orthorhombic nickel monosilicide (NiSi) (Pnma, No. 62), Cl on Si's site near Si on Ni's site by DFT (PBEsol) (remark: not checked against measurements) => formation energy relative to that of off-center Cl on Ni's site -0.15 eV